Computed values

At the HISS level, TaSnSe4 (space group No. 10) shows a theoretical band-gap energy of 0.00 eV.

At the DFT-r2SCAN level, Na3TaSe4 (space group I-42m) (at 1.5 GPa) shows a cell length a of 6.349 angstrom, a unit-cell edge length c of 11.98 angstrom, a ρ of 3.891 g/cm3, an average nearest-neighbor distance of 2.549 angstrom, a distance from sodium to the closest atom in its first coordination shell of 2.794 angstrom and a longest center-to-vertex distance in the Na coordination polyhedron of 2.862 angstrom.

At the DFT (LDA) level, Ba4Sn3O10 (space group No. 139) (remark: doubtful: it includes the strain energy of another functional's geometry) shows a formation energy from the elements of -2.69 eV atom⁻¹.

According to DFT-r2SCAN, Rb2TeCl6 (rubidium hexachlorotellurate) (space group No. 87) has an electron band mass of 0.61 m0.